Relaxed structures from a DFT study of OH on Te's site in free-standing monolayer 2H-WTe2

They can include metastable forms and reference structures, such as a clean host or a free molecule. Learned potentials proposed many of the starting structures, and made any amorphous part.

A slab (HOTe71W36, charge -1), relaxed in r2SCAN+rVV10:
109
Lattice="21.2283 0 0 -10.6142 18.3843 0 0 0 20" pbc="T T F"
Te -0.022 2.02 7.905
Te -6.988 14.232 8.12
Te 8.751 17.439 8.145
Te 3.51 2.031 8.239
Te -1.785 5.074 8.249
Te 7.045 2.034 8.316
Te 10.59 2.055 8.343
Te 14.126 2.064 8.29
Te 17.665 2.094 8.272
Te 1.776 5.047 8.28
Te 5.311 5.105 8.309
Te 8.834 5.116 8.324
Te 12.366 5.126 8.336
Te 15.896 5.135 8.301
Te -3.524 8.159 8.311
Te 0.014 8.161 8.284
Te 3.548 8.161 8.298
Te 7.086 8.187 8.331
Te 14.151 8.184 8.312
Te -1.746 11.218 8.297
Te 1.787 11.227 8.321
Te 8.871 11.28 8.309
Te 12.41 11.262 8.324
Te -3.515 14.29 8.34
Te 0.018 14.286 8.318
Te 3.545 14.304 8.303
Te 7.086 14.334 8.28
Te -8.914 17.325 8.31
Te -5.324 17.315 8.318
Te -1.78 17.361 8.305
Te 1.748 17.367 8.323
Te 5.263 17.375 8.294
Te 10.616 8.204 8.364
Te -5.296 11.226 8.368
Te 5.337 11.251 8.351
Te 10.696 14.389 8.425
W 3.477 0.024 10.047
W 17.689 0.021 10.043
W 21.073 0.198 9.957
W 1.574 2.892 9.961
W -1.588 2.956 9.955
W -0.013 6.087 10.043
H 10.228 16.533 10.041
W 14.136 0.038 10.1
W 5.246 3.055 10.088
W 8.8 3.078 10.124
W 12.392 3.073 10.122
W 15.892 3.095 10.083
W 3.531 6.108 10.087
W 7.074 6.134 10.123
W 10.594 6.13 10.134
W 17.704 6.093 10.085
W 14.146 6.155 10.122
W 15.93 9.14 10.123
W -1.743 9.177 10.101
W 1.783 9.162 10.1
W 5.301 9.173 10.121
W 12.429 9.221 10.134
W 8.827 9.252 10.133
W -3.474 12.235 10.118
W 0.005 12.233 10.113
W 10.635 12.24 10.122
W 3.544 12.28 10.116
W 7.132 12.322 10.119
W -7.072 12.369 10.122
W -5.395 15.202 10.102
W -8.459 15.259 10.093
W -1.73 15.332 10.114
W 1.788 15.312 10.113
W 5.312 15.329 10.099
W 8.761 15.507 10.081
W -3.544 18.374 10.104
W -0.027 18.378 10.118
O -0.03 2.011 10.928
Te 3.387 2.024 11.844
Te 17.782 2.088 11.8
Te -1.717 4.971 11.825
Te 1.71 4.95 11.799
Te 10.692 14.43 11.774
Te -5.37 17.339 11.85
Te -8.968 17.422 11.771
Te 7.005 2.03 11.898
Te 10.592 2.05 11.903
Te 14.168 2.059 11.917
Te 5.274 5.086 11.894
Te 8.822 5.11 11.933
Te 12.379 5.118 11.92
Te 15.933 5.111 11.897
Te -3.499 8.125 11.899
Te 0.014 8.103 11.878
Te 3.525 8.131 11.91
Te 7.073 8.182 11.923
Te 10.615 8.205 11.906
Te 14.164 8.176 11.944
Te -5.291 11.229 11.877
Te -1.741 11.201 11.926
Te 1.784 11.212 11.9
Te 5.334 11.255 11.889
Te 8.868 11.295 11.943
Te 12.41 11.277 11.93
Te -3.525 14.3 11.884
Te 0.019 14.285 11.91
Te 3.558 14.315 11.917
Te 7.104 14.372 11.922
Te -1.794 17.363 11.92
Te 1.765 17.371 11.9
Te 5.314 17.401 11.868
Te 8.817 17.552 11.933
Te -6.999 14.266 12.095

A slab (HOTe71W36, charge -1), relaxed in r2SCAN+rVV10:
109
Lattice="21.2283 0 0 -10.6142 18.3843 0 0 0 20" pbc="T T F"
Te 0.002 2.044 7.716
Te 7.07 2.05 8.232
Te 10.614 2.049 8.23
Te 14.159 2.05 8.23
Te 3.503 2.098 8.222
Te 17.726 2.099 8.222
Te -1.8 5.047 8.225
Te 1.8 5.048 8.223
Te 5.326 5.118 8.198
Te 15.902 5.119 8.196
Te -3.54 8.163 8.23
Te 0.001 8.154 8.178
Te 3.541 8.163 8.231
Te 10.614 8.171 8.242
Te -5.312 11.232 8.229
Te -1.771 11.226 8.242
Te 1.772 11.226 8.243
Te 5.313 11.232 8.23
Te -7.084 14.3 8.23
Te -3.546 14.302 8.242
Te 0 14.299 8.213
Te 3.547 14.301 8.243
Te 7.085 14.301 8.23
Te 10.615 14.275 8.196
Te -8.913 17.365 8.225
Te -5.322 17.372 8.178
Te -1.775 17.37 8.243
Te 1.776 17.37 8.243
Te 5.323 17.372 8.178
Te 8.914 17.365 8.224
Te 8.847 5.108 8.265
Te 12.381 5.108 8.264
Te 7.078 8.172 8.265
Te 14.151 8.173 8.264
Te 8.845 11.233 8.265
Te 12.384 11.233 8.264
W 0 0.384 9.875
W -1.439 2.871 9.875
W 1.443 2.874 9.876
W 3.529 0.006 9.963
W 10.614 0.022 10.032
W 17.701 0.006 9.962
W 8.849 3.043 10.043
W 12.381 3.043 10.042
W 5.322 3.124 10.016
W 15.905 3.125 10.015
W 0.001 6.118 9.963
W 3.598 6.112 10.016
W 7.05 6.114 10.047
W 14.178 6.114 10.046
W 17.629 6.114 10.015
W -5.29 9.206 10.041
W -1.742 9.154 10.017
W 1.743 9.154 10.018
W 5.291 9.206 10.043
W -3.555 12.246 10.032
W 3.557 12.246 10.032
W -7.055 12.264 10.042
W 0.001 12.272 10.025
W 7.056 12.264 10.042
W 10.615 12.285 10.046
W -1.755 15.313 10.025
W 1.756 15.313 10.025
W 8.89 15.274 10.015
W 12.34 15.272 10.015
W -5.327 15.362 10.017
W 5.328 15.362 10.018
W -3.584 18.381 10.018
W 3.585 18.381 10.017
W 10.614 6.147 10.055
W 8.861 9.183 10.056
W 12.367 9.183 10.055
O 0.002 2.045 11.301
Te 3.397 2.074 11.711
Te 17.831 2.075 11.71
Te -1.727 4.967 11.707
Te 1.727 4.968 11.71
Te -8.945 17.468 11.708
Te 8.945 17.468 11.709
Te 7.041 2.037 11.823
Te 14.189 2.037 11.822
Te 8.838 5.097 11.835
Te 12.391 5.097 11.834
Te -3.515 8.144 11.822
Te 0 8.101 11.818
Te 3.515 8.143 11.823
Te 7.064 8.17 11.835
Te 14.165 8.17 11.834
Te -5.302 11.237 11.849
Te -1.764 11.215 11.807
Te 1.765 11.215 11.808
Te 8.841 11.246 11.834
Te 12.389 11.246 11.834
Te -7.088 14.332 11.823
Te -3.553 14.313 11.808
Te 0 14.299 11.837
Te 3.554 14.313 11.808
Te 7.089 14.333 11.823
Te -5.367 17.398 11.818
Te -1.788 17.37 11.808
Te 1.79 17.37 11.807
Te 5.369 17.398 11.817
Te 10.615 2.038 11.85
Te 5.297 5.101 11.863
Te 15.932 5.102 11.861
Te 10.615 8.171 11.871
Te 5.303 11.238 11.85
Te 10.615 14.31 11.862
H 0.004 2.048 12.284

A slab (HOTe71W36, charge -1, net moment 2 μB), relaxed in r2SCAN+rVV10:
109
Lattice="21.2283 0 0 -10.6142 18.3843 0 0 0 20" pbc="T T F"
Te -0.119 2.114 7.937
Te -5.208 17.305 8.214
Te 17.632 2.073 8.277
Te -1.824 5.146 8.276
Te 1.768 5.085 8.295
Te 5.299 5.09 8.346
Te 15.883 5.129 8.34
Te -0.003 8.174 8.326
Te 10.626 14.312 8.345
Te 5.304 17.365 8.328
Te 8.866 17.373 8.3
Te 3.502 2.02 8.388
Te 7.08 2.015 8.359
Te 10.611 2.043 8.365
Te 14.128 2.051 8.355
Te 8.831 5.096 8.397
Te 12.36 5.114 8.386
Te -3.557 8.189 8.354
Te 3.537 8.154 8.364
Te 7.072 8.164 8.392
Te 10.603 8.177 8.382
Te 14.134 8.187 8.386
Te -5.309 11.238 8.365
Te -1.758 11.23 8.365
Te 1.779 11.228 8.373
Te 5.318 11.229 8.379
Te 8.849 11.241 8.394
Te 12.385 11.251 8.398
Te -7.051 14.309 8.359
Te -3.52 14.279 8.389
Te 0.018 14.289 8.354
Te 3.549 14.294 8.374
Te 7.089 14.307 8.363
Te -8.846 17.404 8.392
Te -1.743 17.357 8.389
Te 1.78 17.356 8.365
H 1.528 1.168 9.934
W -0.105 0.326 10.017
W -1.707 3.032 9.975
W 1.44 2.998 10.016
W 14.171 0.005 10.146
W 17.707 0.035 10.083
W 5.325 3.066 10.142
W 15.915 3.085 10.127
W -0.021 6.098 10.082
W 3.517 6.085 10.137
W 17.669 6.125 10.126
W -1.765 9.174 10.146
W 1.759 9.165 10.15
W 12.391 15.298 10.143
W 8.872 15.351 10.138
W -6.824 18.238 10.111
W 10.647 0.014 10.168
W 8.84 3.029 10.174
W 12.372 3.059 10.17
W 7.039 6.109 10.175
W 10.599 6.142 10.185
W 14.144 6.133 10.168
W -5.308 9.204 10.17
W 5.291 9.181 10.175
W 8.847 9.191 10.187
W 12.364 9.197 10.185
W -3.534 12.222 10.168
W 3.55 12.249 10.169
W -7.048 12.278 10.174
W 0.009 12.259 10.164
W 7.076 12.277 10.175
W 10.613 12.297 10.175
W -1.73 15.298 10.166
W 1.771 15.312 10.164
W 5.328 15.342 10.151
W -5.291 15.377 10.154
W -3.58 18.341 10.153
O -0.17 2.147 10.993
Te 3.392 2.018 11.801
Te -8.898 17.5 11.799
Te 14.177 2.048 11.944
Te 17.777 2.078 11.861
Te -1.756 5.018 11.861
Te 1.688 4.985 11.882
Te 15.926 5.105 11.945
Te -3.53 8.148 11.944
Te -0.008 8.107 11.924
Te 3.51 8.122 11.947
Te -3.53 14.288 11.938
Te 7.104 14.346 11.949
Te -1.756 17.361 11.938
Te 5.359 17.402 11.925
Te 8.913 17.492 11.878
Te 7.043 2.011 11.956
Te 10.615 2.038 11.979
Te 5.261 5.071 11.96
Te 8.821 5.089 11.962
Te 12.377 5.106 11.966
Te 7.06 8.158 11.969
Te 10.605 8.176 11.992
Te 14.15 8.177 11.967
Te -5.302 11.237 11.979
Te -1.753 11.209 11.955
Te 1.773 11.211 11.951
Te 5.312 11.232 11.969
Te 8.848 11.255 11.968
Te 12.387 11.264 11.962
Te -7.065 14.341 11.958
Te 0.02 14.288 11.976
Te 3.561 14.308 11.95
Te 10.623 14.354 11.963
Te 1.8 17.363 11.955
Te -5.252 17.331 12.063

A slab (HOTe71W36, charge -1), relaxed in HSE06:
109
Lattice="21.1208 0 0 -10.5604 18.2912 0 0 0 20" pbc="T T F"
Te -0.036 2.024 7.925
Te -6.936 14.156 8.146
Te 3.477 2.027 8.239
Te 8.688 17.358 8.158
Te 6.995 2.021 8.316
Te 14.044 2.056 8.296
Te 17.567 2.092 8.275
Te 1.759 5.027 8.286
Te -1.783 5.058 8.251
Te 5.28 5.081 8.319
Te 8.781 5.089 8.324
Te 12.293 5.1 8.333
Te 15.804 5.114 8.313
Te -3.508 8.115 8.309
Te 0.013 8.123 8.296
Te 3.527 8.12 8.302
Te 7.045 8.147 8.328
Te 14.076 8.143 8.312
Te -1.733 11.153 8.3
Te 1.78 11.169 8.318
Te 8.822 11.226 8.308
Te 12.341 11.202 8.315
Te -3.471 14.195 8.306
Te 0.015 14.214 8.343
Te 3.521 14.231 8.305
Te 7.046 14.267 8.28
Te -8.899 17.253 8.322
Te -1.782 17.27 8.307
Te 1.729 17.282 8.318
Te 5.22 17.288 8.304
Te 10.524 2.043 8.356
Te 10.558 8.165 8.382
Te -5.264 11.166 8.39
Te 5.309 11.197 8.367
Te -5.315 17.202 8.358
Te 10.656 14.323 8.453
W 17.579 0.034 10.048
W 20.938 0.21 9.966
W 1.562 2.892 9.97
W -1.598 2.961 9.963
W -0.02 6.058 10.049
H 10.176 16.465 10.041
W 3.426 0.043 10.052
W 14.042 0.039 10.103
W 5.207 3.035 10.09
W 8.734 3.066 10.125
W 12.321 3.066 10.124
W 15.804 3.079 10.086
W 3.504 6.08 10.09
W 7.04 6.111 10.124
W 10.534 6.086 10.136
W 14.053 6.13 10.124
W 17.612 6.068 10.089
W -1.745 9.129 10.105
W 1.778 9.125 10.104
W 5.273 9.118 10.123
W 15.851 9.074 10.125
W 8.763 9.214 10.134
W 12.375 9.187 10.135
W -3.434 12.191 10.121
W 0.011 12.151 10.117
W 3.511 12.221 10.119
W 10.583 12.157 10.123
W -7.059 12.284 10.124
W 7.103 12.27 10.121
W -5.291 15.062 10.106
W -8.389 15.212 10.096
W 5.277 15.245 10.102
W -1.756 15.251 10.117
W 1.787 15.251 10.116
W 8.704 15.431 10.083
W -3.526 18.284 10.106
W -0.034 18.271 10.121
O -0.046 2.019 10.928
Te 17.677 2.085 11.806
Te 1.696 4.935 11.804
Te -1.717 4.959 11.834
Te 10.65 14.362 11.75
Te -5.358 17.225 11.816
Te -8.949 17.347 11.769
Te 3.363 2.02 11.854
Te 6.955 2.017 11.901
Te 10.525 2.039 11.893
Te 14.085 2.052 11.916
Te 5.245 5.061 11.888
Te 8.769 5.083 11.936
Te 12.306 5.092 11.926
Te 15.838 5.091 11.891
Te -3.484 8.081 11.907
Te 0.013 8.067 11.876
Te 3.505 8.09 11.913
Te 7.033 8.141 11.929
Te 14.087 8.135 11.948
Te 10.557 8.166 11.891
Te -1.729 11.138 11.93
Te -5.261 11.168 11.86
Te 1.777 11.154 11.911
Te 5.307 11.201 11.878
Te 8.819 11.24 11.947
Te 12.341 11.216 11.942
Te -3.481 14.205 11.924
Te 0.016 14.214 11.892
Te 3.534 14.243 11.921
Te 7.064 14.304 11.925
Te -1.795 17.274 11.924
Te 1.746 17.287 11.91
Te 5.269 17.313 11.864
Te 8.749 17.46 11.93
Te -6.946 14.187 12.075

A slab (HOTe71W36, charge -1), relaxed in HSE06:
109
Lattice="21.1208 0 0 -10.5604 18.2912 0 0 0 20" pbc="T T F"
Te -0.108 2.183 7.935
Te -5.192 17.215 8.222
Te 17.565 2.07 8.285
Te 1.753 5.101 8.281
Te 5.265 5.071 8.342
Te 15.803 5.108 8.337
Te -1.822 5.165 8.286
Te -0.01 8.161 8.323
Te 10.567 14.2 8.335
Te 5.289 17.28 8.322
Te 3.471 2.015 8.384
Te 7.027 2.009 8.375
Te 10.554 2.035 8.365
Te 14.066 2.041 8.379
Te 8.779 5.074 8.411
Te 12.297 5.089 8.387
Te 3.514 8.122 8.388
Te 7.03 8.124 8.389
Te 10.544 8.132 8.383
Te 14.06 8.143 8.396
Te -3.546 8.168 8.359
Te -5.287 11.185 8.365
Te -1.753 11.188 8.376
Te 1.765 11.184 8.372
Te 5.279 11.17 8.373
Te 8.791 11.175 8.417
Te 12.322 11.185 8.412
Te -7.029 14.231 8.367
Te -3.512 14.212 8.399
Te 0.014 14.225 8.357
Te 3.536 14.229 8.399
Te 7.042 14.216 8.353
Te -8.843 17.309 8.444
Te -1.735 17.272 8.394
Te 1.771 17.274 8.367
Te 8.853 17.255 8.375
W -0.108 0.475 10.014
H 1.557 1.247 9.956
W -1.689 3.076 9.987
W 1.457 3.058 10.023
W 17.594 0.042 10.091
W 5.266 3.07 10.142
W 15.858 3.088 10.13
W 3.49 6.041 10.142
W -0.013 6.109 10.088
W 17.559 6.119 10.131
W -6.789 18.158 10.115
W 10.594 0.022 10.172
W 8.793 3.011 10.176
W 12.296 3.052 10.174
W 6.983 6.089 10.178
W 10.551 6.114 10.188
W 14.075 6.092 10.172
W -1.756 9.138 10.151
W 1.727 9.141 10.156
W 5.276 9.148 10.18
W 8.792 9.12 10.193
W 12.293 9.138 10.191
W -5.285 9.171 10.176
W -7.002 12.209 10.182
W -3.528 12.162 10.174
W 0.013 12.209 10.169
W 3.53 12.171 10.175
W 7.002 12.21 10.183
W 10.56 12.227 10.187
W 8.827 15.148 10.155
W -1.723 15.224 10.17
W 1.749 15.248 10.169
W 12.296 15.151 10.158
W -5.278 15.298 10.161
W 5.324 15.282 10.157
W -3.562 18.244 10.157
W 3.547 18.277 10.151
O -0.151 2.266 11.04
Te 3.362 2.015 11.807
Te -8.891 17.406 11.758
Te 8.895 17.368 11.815
Te 6.99 2.006 11.945
Te 14.112 2.04 11.928
Te 17.707 2.077 11.864
Te -1.756 5.043 11.865
Te 1.671 5.001 11.908
Te -3.519 8.126 11.95
Te -0.015 8.093 11.939
Te 3.487 8.088 11.934
Te -3.519 14.222 11.939
Te 3.546 14.242 11.937
Te -1.748 17.277 11.94
Te 5.341 17.319 11.944
Te 10.557 2.031 11.985
Te 5.227 5.049 11.97
Te 8.768 5.065 11.954
Te 12.313 5.08 11.972
Te 15.845 5.084 11.956
Te 7.016 8.115 11.982
Te 10.546 8.128 12.001
Te 14.077 8.131 11.966
Te -5.278 11.182 11.993
Te -1.748 11.166 11.955
Te 1.758 11.166 11.963
Te 5.271 11.171 11.988
Te 8.787 11.185 11.961
Te 12.327 11.193 11.965
Te 0.015 14.224 11.983
Te 10.565 14.237 12.004
Te -7.035 14.26 11.969
Te 7.049 14.25 11.979
Te 1.79 17.282 11.961
Te -5.237 17.245 12.065

A slab (HOTe71W36, charge -2, net moment 1 μB), relaxed in r2SCAN+rVV10:
109
Lattice="21.2283 0 0 -10.6142 18.3843 0 0 0 20" pbc="T T F"
Te 0.005 2.097 7.913
Te -7.006 14.254 8.245
Te 7.016 14.253 8.249
Te 3.52 2.058 8.309
Te 17.718 2.059 8.31
Te -1.782 5.1 8.306
Te 1.793 5.1 8.307
Te 0.005 8.173 8.336
Te -5.297 17.337 8.34
Te 5.307 17.337 8.34
Te 8.86 17.314 8.35
Te 7.07 2.037 8.368
Te 10.619 2.044 8.388
Te 14.168 2.038 8.367
Te 5.321 5.11 8.355
Te 8.853 5.108 8.395
Te 12.386 5.108 8.395
Te 15.918 5.11 8.355
Te -3.528 8.161 8.357
Te 3.539 8.161 8.356
Te 7.084 8.173 8.394
Te 10.619 8.186 8.403
Te 14.154 8.173 8.394
Te -5.307 11.219 8.412
Te -1.76 11.221 8.367
Te 1.77 11.222 8.368
Te 5.316 11.219 8.41
Te 8.846 11.251 8.404
Te 12.393 11.252 8.404
Te -3.527 14.287 8.394
Te 0.005 14.281 8.366
Te 3.537 14.287 8.393
Te 10.619 14.343 8.444
Te -8.85 17.312 8.352
Te -1.761 17.357 8.37
Te 1.771 17.357 8.371
W 0.005 0.35 9.96
W -1.558 2.984 10.001
W 1.569 2.983 10.001
W 3.543 0.012 10.093
W 17.696 0.012 10.093
W 5.278 3.072 10.137
W 15.96 3.072 10.137
W -3.527 6.109 10.141
W 0.005 6.104 10.092
W 3.538 6.109 10.141
H 10.619 17.075 10.07
W 8.833 3.054 10.178
W 12.406 3.053 10.178
W 7.07 6.119 10.18
W 10.619 6.133 10.193
W 14.169 6.12 10.18
W -5.277 9.15 10.182
W -1.757 9.169 10.157
W 1.768 9.168 10.157
W 5.287 9.151 10.182
W 8.843 9.195 10.195
W 12.396 9.195 10.195
W -3.509 12.23 10.176
W 0.004 12.239 10.17
W 3.521 12.231 10.176
W -7.053 12.343 10.184
W 7.062 12.337 10.184
W 10.619 12.266 10.189
W -8.624 15.192 10.154
W 8.637 15.197 10.154
W -5.359 15.282 10.157
W -1.742 15.318 10.169
W 1.753 15.317 10.169
W 5.365 15.283 10.157
W -3.546 18.371 10.154
W 0.005 18.378 10.172
W 3.556 18.372 10.154
O 0.005 2.143 11.032
Te -8.907 17.424 11.824
Te 8.918 17.427 11.826
Te 7.026 2.032 11.948
Te 14.212 2.032 11.949
Te 3.39 2.051 11.859
Te 17.848 2.052 11.858
Te -1.71 4.99 11.87
Te 1.721 4.99 11.87
Te 0.005 8.108 11.934
Te -3.537 14.301 11.941
Te 3.546 14.301 11.943
Te 10.619 14.381 11.887
Te -5.35 17.369 11.927
Te 5.36 17.37 11.927
Te 10.619 2.037 11.966
Te 5.281 5.084 11.956
Te 8.839 5.097 11.976
Te 12.399 5.097 11.975
Te 15.958 5.085 11.955
Te -3.5 8.125 11.966
Te 3.511 8.125 11.966
Te 7.069 8.163 11.981
Te 10.619 8.183 11.989
Te 14.169 8.163 11.982
Te -5.299 11.222 11.953
Te -1.754 11.204 11.969
Te 1.764 11.204 11.968
Te 5.308 11.221 11.955
Te 8.841 11.263 11.976
Te 12.399 11.264 11.977
Te 0.005 14.283 11.973
Te -1.778 17.362 11.961
Te 1.788 17.362 11.96
Te -7.012 14.292 12.087
Te 7.023 14.291 12.083

A slab (HOTe71W36, charge -2, net moment 3 μB), relaxed in r2SCAN+rVV10:
109
Lattice="21.2283 0 0 -10.6142 18.3843 0 0 0 20" pbc="T T F"
Te 0 2.081 7.925
Te 3.52 2.072 8.318
Te 17.708 2.073 8.318
Te -1.784 5.098 8.312
Te 1.785 5.1 8.312
Te 0.001 8.177 8.348
Te -7.016 14.257 8.261
Te 7.019 14.261 8.267
Te 5.294 17.345 8.348
Te -8.839 17.354 8.312
Te 8.837 17.356 8.319
Te 7.07 2.045 8.364
Te 14.157 2.045 8.364
Te 10.614 2.052 8.397
Te 5.316 5.118 8.364
Te 8.847 5.114 8.398
Te 12.382 5.114 8.397
Te 15.913 5.119 8.366
Te -3.537 8.167 8.363
Te 3.537 8.167 8.361
Te 7.08 8.179 8.392
Te 10.614 8.192 8.42
Te 14.149 8.179 8.392
Te -5.31 11.229 8.418
Te -1.766 11.23 8.375
Te 1.768 11.231 8.374
Te 5.312 11.229 8.418
Te 8.843 11.256 8.388
Te 12.386 11.256 8.393
Te -3.525 14.3 8.389
Te 0 14.291 8.374
Te 3.527 14.3 8.387
Te -5.295 17.344 8.355
Te -1.764 17.366 8.372
Te 1.764 17.366 8.375
Te 10.619 14.372 8.473
W 0.003 0.311 9.966
W -1.558 2.976 10.006
W 1.558 2.976 10.005
W 3.527 0.021 10.094
W 17.689 0.023 10.094
W 5.288 3.074 10.141
W 15.941 3.072 10.141
W -3.524 6.113 10.144
W 0 6.101 10.098
W 3.528 6.115 10.143
H 10.614 17.007 10.068
W 7.073 0.005 10.158
W 10.612 -0.001 10.176
W 14.16 0.003 10.158
W 8.821 3.061 10.181
W 12.406 3.061 10.181
W 7.067 6.134 10.182
W 10.615 6.13 10.195
W 14.159 6.134 10.182
W -1.77 9.176 10.161
W 1.773 9.177 10.16
W 5.289 9.157 10.184
W 8.825 9.222 10.197
W 12.404 9.218 10.197
W 15.938 9.159 10.185
W 0.001 12.248 10.174
W 10.611 12.235 10.187
W -7.085 12.324 10.185
W -3.513 12.257 10.179
W 3.515 12.258 10.179
W 7.09 12.32 10.184
W -8.602 15.284 10.152
W -5.352 15.281 10.16
W -1.749 15.329 10.173
W 1.751 15.326 10.173
W 5.347 15.289 10.159
W 8.617 15.281 10.152
O 0 2.111 11.031
Te 3.394 2.064 11.858
Te 17.833 2.065 11.859
Te -1.713 4.988 11.874
Te 1.715 4.989 11.872
Te 0.001 8.114 11.931
Te 5.306 11.232 11.949
Te 10.619 14.411 11.852
Te -5.351 17.377 11.919
Te 5.349 17.378 11.925
Te -8.905 17.475 11.862
Te 8.903 17.476 11.855
Te 7.027 2.04 11.959
Te 10.614 2.046 11.964
Te 14.201 2.04 11.958
Te 5.277 5.093 11.952
Te 8.833 5.104 11.978
Te 12.395 5.104 11.979
Te 15.951 5.093 11.951
Te -3.51 8.131 11.967
Te 3.511 8.131 11.968
Te 7.066 8.17 11.987
Te 10.614 8.19 11.975
Te 14.163 8.17 11.988
Te -5.304 11.232 11.951
Te -1.761 11.213 11.969
Te 1.763 11.214 11.969
Te 8.841 11.269 11.993
Te 12.388 11.27 11.989
Te -3.536 14.314 11.954
Te 0 14.292 11.973
Te 3.538 14.314 11.954
Te -1.781 17.372 11.966
Te 1.781 17.372 11.963
Te -7.027 14.296 12.075
Te 7.03 14.299 12.067

A slab (HOTe71W36, net moment 1 μB), relaxed in r2SCAN+rVV10:
109
Lattice="21.2283 0 0 -10.6142 18.3843 0 0 0 20" pbc="T T F"
Te 0.001 2.153 7.935
Te 3.505 2.085 8.314
Te 17.725 2.085 8.314
Te -1.789 5.15 8.304
Te 1.79 5.15 8.304
Te 0.001 8.213 8.33
Te 10.615 14.168 8.289
Te -5.334 17.369 8.333
Te 5.336 17.369 8.333
Te 7.058 2.046 8.383
Te 10.615 2.044 8.383
Te 14.172 2.046 8.382
Te 5.312 5.118 8.351
Te 8.845 5.098 8.4
Te 12.385 5.098 8.4
Te 15.918 5.118 8.351
Te 10.615 8.147 8.391
Te -3.543 8.192 8.373
Te 3.544 8.192 8.373
Te 7.074 8.16 8.4
Te 14.155 8.16 8.4
Te -5.315 11.237 8.382
Te 5.317 11.237 8.382
Te 8.838 11.194 8.411
Te 12.392 11.194 8.411
Te -1.774 11.259 8.381
Te 1.775 11.259 8.381
Te -7.106 14.289 8.369
Te -3.56 14.313 8.397
Te 0.001 14.316 8.372
Te 3.562 14.313 8.396
Te 7.108 14.289 8.369
Te -8.915 17.358 8.376
Te -1.777 17.374 8.382
Te 1.778 17.374 8.382
Te 8.917 17.357 8.375
W 0.001 0.44 10.009
W -1.577 3.043 10.008
W 1.578 3.043 10.008
W 3.516 0.037 10.105
W 17.714 0.037 10.105
W 5.256 3.09 10.147
W 15.973 3.09 10.147
W 0.001 6.15 10.096
W 3.543 6.126 10.147
W 17.687 6.125 10.147
H 10.615 16.041 10.138
W 10.615 0.011 10.181
W 8.84 3.05 10.187
W 12.39 3.05 10.186
W 7.056 6.111 10.187
W 10.615 6.122 10.201
W 14.174 6.111 10.187
W -5.303 9.201 10.188
W -1.756 9.198 10.162
W 1.757 9.197 10.162
W 5.304 9.201 10.188
W 8.854 9.152 10.203
W 12.376 9.152 10.203
W 10.615 12.235 10.195
W -7.072 12.258 10.191
W -3.556 12.257 10.183
W 0.001 12.281 10.177
W 3.557 12.257 10.182
W 7.074 12.257 10.191
W 8.939 15.225 10.165
W 12.291 15.225 10.165
W -1.767 15.333 10.177
W 1.768 15.333 10.177
W -5.364 15.354 10.167
W 5.365 15.354 10.166
W -3.581 18.374 10.164
W 3.583 18.375 10.163
O 0.001 2.212 11.034
Te -8.959 17.467 11.832
Te 8.96 17.467 11.832
Te 3.37 2.085 11.876
Te 17.86 2.085 11.876
Te -1.713 5.039 11.882
Te 1.715 5.039 11.882
Te 0.001 8.146 11.949
Te 7.016 2.042 11.953
Te 10.615 2.038 11.989
Te 14.214 2.042 11.953
Te 5.27 5.095 11.974
Te 8.831 5.089 11.986
Te 12.399 5.089 11.986
Te 15.96 5.095 11.974
Te 10.615 8.144 12.016
Te -3.515 8.156 11.961
Te 3.516 8.156 11.961
Te 7.058 8.151 11.989
Te 14.171 8.151 11.989
Te -5.306 11.237 11.995
Te -1.767 11.24 11.967
Te 1.769 11.24 11.967
Te 5.308 11.238 11.995
Te 8.834 11.206 11.986
Te 12.395 11.206 11.986
Te -7.111 14.322 11.981
Te -3.569 14.325 11.956
Te 0.001 14.316 11.982
Te 3.571 14.325 11.956
Te 7.113 14.322 11.981
Te -5.385 17.403 11.955
Te -1.792 17.378 11.967
Te 1.794 17.378 11.967
Te 5.386 17.402 11.955
Te 10.615 14.21 12.065
